Th2S2SeH2 [R-3m, no. 166]
functional: PET-OMat-S+D3(BJ) (machine-learned potential)
E_f: -1.5 eV atom⁻¹